a MgNb₂O₄(100) slab (#58) was studied in r2SCAN+rVV10, where its VBM depth below vacuum equals 2.72 eV.